Relaxed structures from a DFT study of these cases:
- rutile TiO2 with 2 Sc for Ti and 1 Mo for Ti in 16 formula units; lowest arrangement found, stress-free
- anatase TiO2 with 2 Sc for Ti and 1 Mo for Ti in 16 formula units; lowest arrangement found, stress-free
- α-PbO2-type TiO2 with 2 Sc for Ti and 1 Mo for Ti in 16 formula units; lowest arrangement found, stress-free

They can include metastable forms, forms that only their symmetry keeps from distorting, and reference structures, such as a clean host or a free molecule. Many lattices were held, and may come from another functional. Learned potentials proposed many of the starting structures, and made any amorphous part.

A crystal, started in the rutile structure (MoSc2Ti13O32), loosely relaxed in PBEsol with the lattice free:
{"group": "Cm", "cell": {"a": 11.889, "b": 13.12, "c": 8.831, "beta": 132.28}, "sites": [["Mo", "2a", 0.0027, 0, 0.5101], ["O", "2a", 0.0792, 0, 0.1898], ["O", "2a", 0.0987, 0.5, 0.1996], ["O", "2a", 0.1438, 0.5, 0.7991], ["O", "2a", 0.148, 0, 0.7913], ["O", "2a", 0.3407, 0.5, 0.1934], ["O", "2a", 0.3567, 0, 0.2005], ["O", "2a", 0.3864, 0.5, 0.794], ["O", "2a", 0.4028, 0, 0.8131], ["O", "4b", 0.091, 0.2508, 0.6889], ["O", "4b", 0.1032, 0.1, 0.4925], ["O", "4b", 0.1174, 0.1581, 0.9923], ["O", "4b", 0.1194, 0.3492, 0.9969], ["O", "4b", 0.1233, 0.402, 0.4977], ["O", "4b", 0.1468, 0.249, 0.3007], ["O", "4b", 0.34, 0.2458, 0.6874], ["O", "4b", 0.3669, 0.3469, 0.9917], ["O", "4b", 0.3685, 0.1516, 0.9967], ["O", "4b", 0.3726, 0.4034, 0.4985], ["O", "4b", 0.376, 0.0993, 0.4907], ["O", "4b", 0.397, 0.2502, 0.2999], ["Sc", "2a", 0.124, 0, 0.0065], ["Sc", "2a", 0.2479, 0, 0.4998], ["Ti", "2a", 0.1201, 0.5, 0.9886], ["Ti", "2a", 0.2522, 0.5, 0.5103], ["Ti", "2a", 0.371, 0.5, 0.9997], ["Ti", "2a", 0.3911, 0, 0.0177], ["Ti", "2a", 0.4933, 0, 0.4902], ["Ti", "4b", 0.0016, 0.2514, 0.9944], ["Ti", "4b", 0.1249, 0.2572, 0.4938], ["Ti", "4b", 0.2509, 0.2499, 0.994], ["Ti", "4b", 0.3761, 0.2435, 0.4943]]}

A crystal, started in the rutile structure (1 Mo, 32 O, 2 Sc and 13 Ti atoms), loosely relaxed in PBEsol with the lattice free:
48
Lattice="4.6141 4.6188 5.9464 4.6161 4.6211 -5.9498 -4.6303 4.6374 -5.9482" pbc="T T T"
O 0.843 8.451 -10.393
Ti 2.291 6.972 -7.406
O 0.87 8.358 -7.421
Mo 2.362 11.487 -7.407
O -1.412 7.844 -6.035
O 1.393 6.036 -5.911
O 3.189 7.859 -5.91
O 0.896 3.669 -4.472
Sc -2.311 6.913 -4.453
Ti 2.276 6.951 -4.499
O 3.698 10.183 -4.461
O -0.881 5.441 -4.424
O 3.708 5.559 -4.443
O 0.856 8.326 -4.435
O 5.494 8.399 -4.424
Ti 2.357 11.482 -4.424
Ti 0.079 4.51 -3.055
O 3.182 3.214 -2.993
Ti 4.523 4.597 -3.039
O 1.383 6.009 -2.969
O 3.181 7.851 -2.971
O 1.393 10.661 -2.992
Ti 4.647 9.277 -2.91
O 5.964 10.644 -2.852
O -1.373 3.248 -2.834
O 5.976 6.029 -2.785
Ti 2.282 6.959 -1.555
Ti 2.302 2.309 -1.467
O 0.899 3.712 -1.465
O 3.692 5.515 -1.466
O 5.514 8.342 -1.472
O 0.872 8.356 -1.469
O 3.685 10.159 -1.479
O -0.964 5.562 -1.446
Ti 0.035 0.06 -0.066
O 1.378 1.402 -0.093
Ti 4.546 4.568 -0.069
O 1.334 6.008 -0.095
O 3.225 7.863 -0.106
O 6.017 6.037 -0.007
O 7.789 7.831 -0.008
Ti 4.539 9.212 -0.006
Ti 0.116 4.603 0.052
O 3.725 5.442 1.498
Sc 2.287 6.952 1.492
Ti 4.65 4.674 2.916
O 3.215 3.219 3.159
O 3.704 5.52 4.472

A crystal, started in the rutile structure (MoSc2Ti13O32), loosely relaxed in PBEsol with the lattice free:
{"group": "Cm", "cell": {"a": 11.889, "b": 13.118, "c": 8.822, "beta": 132.26}, "sites": [["Mo", "2a", 0.3863, 0.5, 0.0136], ["O", "2a", 0.0296, 0, 0.3009], ["O", "2a", 0.0409, 0.5, 0.3033], ["O", "2a", 0.2288, 0, 0.7014], ["O", "2a", 0.2433, 0.5, 0.7088], ["O", "2a", 0.2696, 0, 0.3018], ["O", "2a", 0.2933, 0.5, 0.3223], ["O", "2a", 0.4697, 0, 0.6976], ["O", "2a", 0.4831, 0.5, 0.7077], ["O", "4b", 0.0043, 0.3415, 0.5021], ["O", "4b", 0.0047, 0.0972, 0.0051], ["O", "4b", 0.0084, 0.15, 0.5066], ["O", "4b", 0.0346, 0.2509, 0.8108], ["O", "4b", 0.2278, 0.2537, 0.1971], ["O", "4b", 0.2558, 0.1526, 0.5022], ["O", "4b", 0.2568, 0.0972, 0.0099], ["O", "4b", 0.2576, 0.3473, 0.5063], ["O", "4b", 0.2677, 0.4005, 0.9998], ["O", "4b", 0.283, 0.249, 0.8096], ["O", "4b", 0.4778, 0.2505, 0.1987], ["O", "4b", 0.4962, 0.1001, 0.0027], ["Sc", "2a", 0.0055, 0.5, 0.5023], ["Sc", "2a", 0.1322, 0.5, 0.0093], ["Ti", "2a", 0.0087, 0, 0.5233], ["Ti", "2a", 0.1383, 0, 0.0205], ["Ti", "2a", 0.2567, 0.5, 0.5043], ["Ti", "2a", 0.2643, 0, 0.5203], ["Ti", "2a", 0.3841, 0, 0.0113], ["Ti", "4b", 0.1228, 0.2485, 0.5031], ["Ti", "4b", 0.2501, 0.2435, 0.0033], ["Ti", "4b", 0.3734, 0.25, 0.5034], ["Ti", "4b", 0.4991, 0.2433, 0.0033]]}

A crystal, started in the rutile structure (1 Mo, 32 O, 2 Sc and 13 Ti atoms), loosely relaxed in PBEsol with the lattice free:
48
Lattice="4.6475 4.6527 5.9551 4.6381 4.6437 -5.9409 -4.6099 4.6061 -5.9482" pbc="T T T"
O 0.951 8.304 -10.404
Ti 0.064 9.09 -8.977
O -1.369 7.846 -8.894
O 1.496 10.632 -8.891
Ti 2.353 6.96 -7.394
O 0.937 8.357 -7.4
Ti 2.325 11.506 -7.412
Ti 0.093 4.709 -5.97
O 1.439 6.041 -6.016
O 3.274 7.868 -6.03
O -3.177 6.023 -5.926
O -1.356 7.854 -5.914
Ti 0.032 9.118 -5.872
Ti 4.61 9.232 -5.901
O 3.283 12.491 -5.91
O 0.966 3.728 -4.554
O -0.877 5.572 -4.557
Ti -2.311 6.845 -4.472
O 3.827 5.49 -4.405
Sc 2.397 6.955 -4.426
O 0.92 8.407 -4.407
O 5.54 8.353 -4.404
O 3.744 10.146 -4.407
O -1.441 3.156 -2.977
Sc -0.001 4.614 -2.953
O 6.079 10.686 -2.961
O -1.353 7.829 -2.947
Ti -0.038 9.169 -2.911
Ti 4.714 9.326 -2.948
O 1.465 6.092 -2.781
O 3.281 7.888 -2.759
Ti 2.257 2.314 -1.482
O 0.95 8.367 -1.454
O 5.586 8.377 -1.479
O 3.775 10.188 -1.477
O 3.746 5.568 -1.44
Mo 2.437 6.892 -1.414
O 0.972 3.715 -1.347
O -0.894 5.569 -1.341
O 1.455 6.066 -0.002
O 6.053 6.071 0.031
O 3.243 7.86 0.006
Ti 9.205 9.228 0.024
O 3.733 5.544 1.501
Ti 6.881 6.953 1.498
Ti 2.404 6.893 1.58
O 6.044 6.116 3.004
O 3.753 5.54 4.486

A crystal, started in the rutile structure (MoSc2Ti13O32), relaxed in PBEsol with the lattice free:
{"group": "Cm", "cell": {"a": 13.05, "b": 11.891, "c": 9.25, "beta": 134.84}, "sites": [["Mo", "2a", 0.2386, 0, 0.9794], ["O", "2a", 0.0952, 0.5, 0.6928], ["O", "2a", 0.0957, 0.5, 0.1943], ["O", "2a", 0.0963, 0, 0.1942], ["O", "2a", 0.0977, 0, 0.6979], ["O", "2a", 0.3999, 0, 0.8026], ["O", "2a", 0.4006, 0.5, 0.8025], ["O", "2a", 0.4011, 0.5, 0.3047], ["O", "2a", 0.4013, 0, 0.3048], ["O", "4b", 0.0899, 0.2489, 0.6822], ["O", "4b", 0.0951, 0.25, 0.1926], ["O", "4b", 0.148, 0.3824, 0.9989], ["O", "4b", 0.1496, 0.1138, 0.0006], ["O", "4b", 0.1503, 0.1251, 0.4985], ["O", "4b", 0.152, 0.3748, 0.5002], ["O", "4b", 0.3456, 0.1253, 0.5], ["O", "4b", 0.3458, 0.3749, 0.4984], ["O", "4b", 0.3485, 0.3824, 0.9987], ["O", "4b", 0.3485, 0.1138, 0.0003], ["O", "4b", 0.4019, 0.25, 0.8058], ["O", "4b", 0.4024, 0.248, 0.3068], ["Sc", "4b", 0.2451, 0.2506, 0.9925], ["Ti", "2a", 0.2536, 0.5, 0.0096], ["Ti", "2a", 0.2556, 0, 0.5129], ["Ti", "2a", 0.2567, 0.5, 0.513], ["Ti", "4b", 0.0018, 0.3781, 0.5021], ["Ti", "4b", 0.0095, 0.3758, 0.0089], ["Ti", "4b", 0.2562, 0.2497, 0.512], ["Ti", "4b", 0.4918, 0.3668, 0.4834], ["Ti", "4b", 0.4971, 0.3758, 0.0089]]}

A crystal, started in the rutile structure (MoSc2Ti13O32), relaxed in r2SCAN+rVV10 with the lattice free:
{"group": "Fmm2", "cell": {"a": 11.933, "b": 13.032, "c": 13.088}, "sites": [["Mo", "4a", 0, 0, 0.7607], ["O", "4a", 0, 0, 0.0986], ["O", "4a", 0, 0, 0.4041], ["O", "4a", 0, 0, 0.5984], ["O", "4a", 0, 0, 0.9016], ["O", "8b", 0.25, 0.25, 0.1542], ["O", "8b", 0.25, 0.25, 0.3478], ["O", "8c", 0, 0.2496, 0.8495], ["O", "8c", 0, 0.2499, 0.6532], ["O", "8d", 0.2482, 0, 0.5973], ["O", "8d", 0.249, 0, 0.9097], ["O", "16e", 0.1137, 0.0994, 0.7505], ["O", "16e", 0.1176, 0.1004, 0.2513], ["O", "16e", 0.1251, 0.1522, 0.0014], ["O", "16e", 0.1252, 0.153, 0.5007], ["Sc", "8d", 0.2494, 0, 0.2545], ["Ti", "4a", 0, 0, 0.2473], ["Ti", "8b", 0.25, 0.25, 0.4962], ["Ti", "8c", 0, 0.2496, 0.9958], ["Ti", "8d", 0.1224, 0, 0.4997], ["Ti", "8d", 0.1328, 0, 0.0092], ["Ti", "16e", 0.1241, 0.2438, 0.2472]]}

A crystal, started in the rutile structure (MoSc2Ti13O32), relaxed in LDA with the lattice free:
{"group": "Fmm2", "cell": {"a": 11.8, "b": 12.95, "c": 12.961}, "sites": [["Mo", "4a", 0, 0, 0.7553], ["O", "4a", 0, 0, 0.0982], ["O", "4a", 0, 0, 0.4035], ["O", "4a", 0, 0, 0.5996], ["O", "4a", 0, 0, 0.9013], ["O", "8b", 0.25, 0.25, 0.1534], ["O", "8b", 0.25, 0.25, 0.3479], ["O", "8c", 0, 0.2495, 0.8492], ["O", "8c", 0, 0.2495, 0.6524], ["O", "8d", 0.2485, 0, 0.5959], ["O", "8d", 0.249, 0, 0.9081], ["O", "16e", 0.1145, 0.1, 0.7504], ["O", "16e", 0.1176, 0.1005, 0.2509], ["O", "16e", 0.1251, 0.1522, 0.0011], ["O", "16e", 0.1252, 0.1526, 0.5006], ["Sc", "8d", 0.2491, 0, 0.2525], ["Ti", "4a", 0, 0, 0.2492], ["Ti", "8b", 0.25, 0.25, 0.0002], ["Ti", "8c", 0, 0.2498, 0.9999], ["Ti", "8d", 0.1248, 0, 0.4983], ["Ti", "8d", 0.1297, 0, 0.0068], ["Ti", "16e", 0.1243, 0.2441, 0.2502]]}

A crystal, started in the columbite structure (1 Mo, 32 O, 2 Sc and 13 Ti atoms), loosely relaxed in PBEsol with the lattice free:
48
Lattice="4.5633 5.5226 0.0231 4.5881 -5.5433 0.0213 -0.0479 -0.0017 -9.8563" pbc="T T T"
O 3.305 -3.417 -9.43
O 8.039 -0.694 -9.428
O 3.506 -0.649 -9.414
O 3.266 2.093 -9.45
Ti 4.581 -4.569 -8.612
Ti 6.802 -1.874 -8.579
Ti 2.251 -1.772 -8.616
Ti 4.472 0.993 -8.594
O 1.036 -0.608 -7.89
O 5.735 -3.42 -7.782
O 5.564 -0.671 -7.802
O 5.745 2.128 -7.743
O 3.188 3.364 -7.058
O 3.261 -2.077 -6.958
O 3.49 0.655 -6.965
O 8.053 0.656 -6.999
Ti 4.605 -0.97 -6.226
Ti 6.827 1.763 -6.191
Ti 2.267 1.835 -6.136
Sc 4.521 4.577 -6.142
O 5.628 0.613 -5.411
O 5.759 -2.072 -5.3
O 1.028 0.693 -5.286
O 5.849 3.311 -5.124
O 3.242 2.21 -4.597
O 3.353 -3.422 -4.519
O 3.464 -0.725 -4.491
O 8.075 -0.618 -4.356
Ti 4.541 -4.533 -3.705
Ti 6.863 -1.813 -3.676
Sc 4.589 0.99 -3.666
Mo 2.282 -1.81 -3.622
O 1.11 -0.675 -2.86
O 5.825 -3.462 -2.832
O 5.617 -0.691 -2.798
O 5.943 2.162 -2.747
O 3.379 -2.114 -2.076
O 3.35 3.407 -2.062
O 3.488 0.627 -1.958
O 8.133 0.637 -1.989
Ti 2.268 1.777 -1.264
Ti 4.659 -0.922 -1.167
Ti 6.921 1.755 -1.127
Ti 4.505 4.536 -1.111
O 5.816 -2.121 -0.388
O 1.018 0.65 -0.423
O 5.828 3.427 -0.373
O 5.624 0.647 -0.349

A crystal, started in the columbite structure (MoSc2Ti13O32), loosely relaxed in PBEsol with the lattice free:
{"group": "C2", "cell": {"a": 9.144, "b": 11.078, "c": 9.858, "beta": 90.52}, "sites": [["Mo", "2a", 0, 0.4066, 0], ["O", "4c", 0.1055, 0.9454, 0.3392], ["O", "4c", 0.1073, 0.4445, 0.8465], ["O", "4c", 0.1114, 0.4352, 0.3321], ["O", "4c", 0.1144, 0.5544, 0.0857], ["O", "4c", 0.1146, 0.9334, 0.8349], ["O", "4c", 0.1161, 0.0543, 0.0862], ["O", "4c", 0.1167, 0.5533, 0.5876], ["O", "4c", 0.1171, 0.0575, 0.5856], ["O", "4c", 0.1298, 0.308, 0.0829], ["O", "4c", 0.1329, 0.6845, 0.3406], ["O", "4c", 0.1334, 0.3009, 0.5733], ["O", "4c", 0.1348, 0.1821, 0.8397], ["O", "4c", 0.1348, 0.8072, 0.5842], ["O", "4c", 0.135, 0.8003, 0.0727], ["O", "4c", 0.1372, 0.1882, 0.3297], ["O", "4c", 0.1378, 0.6867, 0.8316], ["Sc", "4c", 0.2472, 0.8299, 0.2521], ["Ti", "2a", 0, 0.9056, 0], ["Ti", "2b", 0, 0.4063, 0.5], ["Ti", "2b", 0, 0.916, 0.5], ["Ti", "4c", 0.0036, 0.5862, 0.7432], ["Ti", "4c", 0.0055, 0.0811, 0.2477], ["Ti", "4c", 0.2432, 0.8347, 0.7409], ["Ti", "4c", 0.2446, 0.1576, 0.4992], ["Ti", "4c", 0.2455, 0.6546, 0.0037]]}

A crystal, started in the columbite structure (1 Mo, 32 O, 2 Sc and 13 Ti atoms), loosely relaxed in PBEsol with the lattice free:
48
Lattice="4.5809 5.5342 0.0268 4.5758 -5.5299 0.0231 -0.0539 -0.0033 -9.8565" pbc="T T T"
O 3.195 -3.368 -9.513
O 3.46 -0.678 -9.469
O 8.037 -0.673 -9.459
O 3.144 2.148 -9.481
Ti 6.81 -1.801 -8.701
Sc 4.585 0.967 -8.66
Sc 4.516 -4.605 -8.618
Ti 2.271 -1.851 -8.564
O 1.034 -0.691 -7.75
O 5.61 -0.692 -7.73
O 5.898 2.154 -7.68
O 5.867 -3.366 -7.612
O 3.374 -2.105 -6.983
O 3.35 3.379 -6.995
O 3.444 0.643 -6.868
O 8.093 0.609 -6.81
Ti 4.517 4.517 -6.167
Ti 4.631 -1.01 -6.111
Mo 2.277 1.783 -6.119
Ti 6.859 1.801 -6.121
O 5.854 -2.109 -5.277
O 1.095 0.697 -5.31
O 5.585 0.658 -5.308
O 5.82 3.459 -5.286
O 3.327 2.137 -4.56
O 3.337 -3.412 -4.494
O 3.53 -0.666 -4.525
O 8.119 -0.654 -4.469
Ti 2.278 -1.778 -3.727
Ti 4.497 -4.534 -3.578
Ti 6.899 -1.756 -3.587
Ti 4.643 0.935 -3.635
O 5.812 -3.397 -2.867
O 1.017 -0.651 -2.895
O 5.6 -0.632 -2.874
O 5.796 2.127 -2.868
O 3.302 -2.074 -2.081
O 3.523 0.666 -2.077
O 3.325 3.442 -2.063
O 8.089 0.682 -2.033
Ti 4.501 -0.965 -1.206
Ti 2.272 1.792 -1.232
Ti 6.839 1.848 -1.168
Ti 4.637 4.562 -1.219
O 1.064 0.598 -0.521
O 5.655 0.615 -0.504
O 5.755 -2.121 -0.372
O 5.763 3.399 -0.35

A crystal, started in the columbite structure (1 Mo, 32 O, 2 Sc and 13 Ti atoms), loosely relaxed in PBEsol with the lattice free:
48
Lattice="4.5807 5.5346 -0.0227 4.5836 -5.537 -0.0229 0.0493 -0.0001 -9.8525" pbc="T T T"
O 3.388 -3.441 -9.483
O 8.172 -0.65 -9.497
O 3.58 -0.643 -9.45
O 3.348 2.119 -9.426
Ti 4.599 -4.608 -8.69
Ti 6.88 -1.75 -8.716
Ti 4.669 1.003 -8.733
Ti 2.341 -1.793 -8.601
O 5.821 2.143 -7.904
O 5.9 -3.415 -7.793
O 1.133 -0.658 -7.816
O 5.677 -0.626 -7.791
O 8.291 0.609 -7.102
O 3.394 -2.064 -7.038
O 3.528 0.709 -7
O 3.353 3.422 -7.013
Mo 2.34 1.799 -6.174
Sc 6.91 1.786 -6.184
Ti 4.573 4.574 -6.233
Ti 4.638 -0.98 -6.143
O 5.835 -2.159 -5.447
O 1.167 0.713 -5.368
O 5.551 0.562 -5.272
O 5.835 3.472 -5.336
O 8.23 -0.533 -4.676
O 3.363 2.109 -4.639
O 3.511 -0.68 -4.547
O 3.4 -3.378 -4.428
Ti 2.27 -1.8 -3.741
Sc 6.918 -1.77 -3.687
Ti 4.519 -4.573 -3.637
Ti 4.655 0.855 -3.648
O 5.847 -3.461 -2.871
O 1.035 -0.681 -2.861
O 5.825 2.098 -2.892
O 5.533 -0.599 -2.801
O 8.088 0.637 -2.113
O 3.314 -2.12 -2.043
O 3.493 0.64 -2.049
O 3.387 3.383 -1.966
Ti 6.864 1.843 -1.265
Ti 4.624 4.537 -1.26
Ti 4.497 -0.974 -1.232
Ti 2.28 1.794 -1.247
O 5.804 -2.094 -0.404
O 1.047 0.652 -0.41
O 5.627 0.685 -0.425
O 5.848 3.418 -0.444

A crystal, started in the columbite structure (1 Mo, 32 O, 2 Sc and 13 Ti atoms), loosely relaxed in PBEsol with the lattice free:
48
Lattice="4.5778 5.5375 0.024 4.5712 -5.532 0.0328 -0.0613 0.008 -9.8595" pbc="T T T"
O 3.137 -3.347 -9.535
O 8.035 -0.648 -9.515
O 3.262 2.097 -9.468
O 3.463 -0.655 -9.444
Ti 2.292 -1.828 -8.556
Ti 4.522 0.976 -8.646
Sc 4.48 -4.519 -8.539
Ti 6.744 -1.871 -8.515
O 5.622 -0.6 -7.887
O 0.988 -0.679 -7.778
O 5.736 2.1 -7.772
O 5.837 -3.304 -7.653
O 3.246 -2.204 -7.062
O 3.478 0.699 -7.011
O 3.331 3.451 -6.972
O 8.01 0.62 -6.81
Sc 4.544 -0.92 -6.14
Ti 2.326 1.834 -6.119
Ti 6.779 1.804 -6.149
Ti 4.56 4.58 -6.146
O 1.044 0.675 -5.318
O 5.81 3.463 -5.285
O 5.881 -2.139 -5.221
O 5.601 0.701 -5.24
O 3.325 -3.372 -4.515
O 3.35 2.135 -4.471
O 3.463 -0.607 -4.401
O 8.123 -0.633 -4.425
Ti 4.586 -4.514 -3.74
Ti 2.317 -1.828 -3.725
Ti 6.819 -1.782 -3.725
Ti 4.562 0.981 -3.629
O 5.815 -3.433 -2.808
O 5.612 -0.667 -2.803
O 1.004 -0.648 -2.819
O 5.796 2.118 -2.825
O 3.291 -2.093 -2.043
O 3.522 0.672 -2.014
O 8.112 0.655 -2.037
O 3.375 3.454 -2.022
Ti 4.564 -0.99 -1.201
Ti 2.254 1.767 -1.202
Ti 6.875 1.773 -1.235
Mo 4.557 4.566 -1.217
O 1.053 0.611 -0.468
O 5.814 -2.132 -0.359
O 5.598 0.67 -0.41
O 5.718 3.458 -0.422

A crystal, started in the columbite structure (1 Mo, 32 O, 2 Sc and 13 Ti atoms), relaxed in PBEsol with the lattice free:
48
Lattice="4.5763 5.5352 -0.0215 4.5758 -5.5348 -0.0218 0.0467 -0.0003 -9.8592" pbc="T T T"
O 3.648 -0.541 -9.575
O 3.405 -3.438 -9.505
O 8.146 -0.682 -9.459
O 3.425 2.165 -9.331
Ti 4.618 -4.565 -8.687
Ti 6.836 -1.815 -8.741
Sc 2.358 -1.819 -8.649
Ti 4.603 0.962 -8.615
O 5.866 -3.442 -7.8
O 5.652 -0.703 -7.806
O 5.861 2.074 -7.765
O 0.999 -0.602 -7.638
O 3.547 0.628 -7.014
O 8.124 0.616 -6.999
O 3.392 -2.161 -6.893
O 3.409 3.439 -6.944
Ti 4.624 -1.001 -6.182
Ti 6.937 1.759 -6.209
Ti 2.273 1.732 -6.139
Mo 4.59 4.525 -6.144
O 5.901 -2.13 -5.393
O 5.674 0.652 -5.37
O 1.054 0.637 -5.306
O 5.798 3.456 -5.336
O 3.573 -0.691 -4.556
O 8.151 -0.641 -4.611
O 3.376 2.077 -4.582
O 3.344 -3.429 -4.518
Ti 4.647 0.976 -3.761
Ti 6.831 -1.867 -3.68
Ti 4.554 -4.537 -3.648
Ti 2.388 -1.765 -3.597
O 5.817 -3.377 -2.975
O 1.086 -0.627 -2.852
O 5.71 -0.649 -2.931
O 5.882 2.128 -2.933
O 3.672 0.601 -2.182
O 3.384 -2.095 -2.069
O 8.137 0.678 -2.101
O 3.374 3.452 -2.126
Ti 4.587 -0.85 -1.26
Ti 6.845 1.807 -1.263
Sc 2.345 1.769 -1.222
Ti 4.589 4.563 -1.222
O 5.797 3.371 -0.536
O 5.825 -2.08 -0.416
O 5.676 0.68 -0.418
O 1.002 0.543 -0.292

A crystal, started in the columbite structure (1 Mo, 32 O, 2 Sc and 13 Ti atoms), loosely relaxed in r2SCAN+rVV10 with the lattice free:
48
Lattice="4.5759 5.5362 -0.0218 4.5749 -5.5353 -0.0222 0.0475 -0.0004 -9.8694" pbc="T T T"
O 3.646 -0.531 -9.594
O 3.409 -3.433 -9.516
O 8.139 -0.678 -9.471
O 3.432 2.171 -9.344
Ti 6.833 -1.814 -8.751
Ti 4.611 -4.564 -8.695
Sc 2.357 -1.807 -8.661
Ti 4.606 0.968 -8.624
O 5.861 -3.438 -7.807
O 5.654 -0.697 -7.815
O 5.856 2.083 -7.77
O 0.997 -0.599 -7.635
O 3.542 0.623 -7.027
O 8.116 0.614 -7.008
O 3.411 3.436 -6.954
O 3.396 -2.164 -6.904
Ti 4.624 -1.004 -6.189
Ti 6.937 1.759 -6.215
Ti 2.27 1.728 -6.148
Mo 4.588 4.514 -6.15
O 5.896 -2.134 -5.395
O 5.676 0.649 -5.375
O 1.057 0.635 -5.308
O 5.794 3.454 -5.338
O 3.571 -0.684 -4.564
O 8.149 -0.637 -4.62
O 3.38 2.084 -4.59
O 3.347 -3.422 -4.525
Ti 4.647 0.978 -3.766
Ti 4.556 -4.535 -3.654
Ti 6.831 -1.867 -3.685
Ti 2.392 -1.761 -3.599
O 5.812 -3.374 -2.975
O 5.718 -0.645 -2.933
O 5.879 2.133 -2.935
O 1.091 -0.621 -2.85
O 3.672 0.595 -2.191
O 3.388 -2.1 -2.074
O 8.136 0.675 -2.105
O 3.378 3.445 -2.13
Ti 4.592 -0.853 -1.261
Ti 6.845 1.807 -1.266
Sc 2.345 1.758 -1.221
Ti 4.587 4.56 -1.226
O 5.791 3.367 -0.535
O 5.819 -2.089 -0.414
O 5.682 0.675 -0.419
O 1.005 0.534 -0.28

A crystal, started in the columbite structure (1 Mo, 32 O, 2 Sc and 13 Ti atoms), loosely relaxed in LDA with the lattice free:
48
Lattice="4.5411 5.4788 -0.0212 4.5382 -5.4764 -0.0233 0.048 -0.0019 -9.7861" pbc="T T T"
O 3.617 -0.532 -9.507
O 3.378 -3.399 -9.435
O 8.083 -0.669 -9.386
O 3.398 2.147 -9.261
Ti 6.786 -1.804 -8.674
Ti 4.579 -4.518 -8.62
Sc 2.339 -1.793 -8.59
Ti 4.577 0.945 -8.56
O 5.608 -0.689 -7.752
O 5.818 -3.401 -7.743
O 5.815 2.06 -7.709
O 0.997 -0.593 -7.585
O 3.522 0.622 -6.963
O 8.063 0.608 -6.946
O 3.374 3.398 -6.897
O 3.363 -2.138 -6.845
Ti 6.881 1.757 -6.163
Ti 4.588 -0.978 -6.138
Ti 2.262 1.722 -6.095
Mo 4.554 4.483 -6.099
O 5.854 -2.107 -5.355
O 1.044 0.627 -5.264
O 5.628 0.644 -5.334
O 5.762 3.414 -5.293
O 8.082 -0.634 -4.573
O 3.316 -3.39 -4.484
O 3.544 -0.677 -4.524
O 3.349 2.065 -4.547
Ti 6.784 -1.854 -3.658
Ti 4.612 0.959 -3.731
Ti 4.522 -4.498 -3.62
Ti 2.369 -1.754 -3.575
O 5.772 -3.342 -2.951
O 5.663 -0.637 -2.91
O 5.837 2.108 -2.914
O 1.072 -0.621 -2.833
O 3.637 0.591 -2.17
O 3.359 -2.084 -2.053
O 8.073 0.664 -2.081
O 3.347 3.41 -2.107
Ti 4.558 -0.848 -1.256
Ti 6.794 1.796 -1.255
Sc 2.328 1.746 -1.209
Ti 4.549 4.522 -1.211
O 5.752 3.333 -0.534
O 5.776 -2.066 -0.417
O 5.631 0.668 -0.414
O 0.997 0.533 -0.288
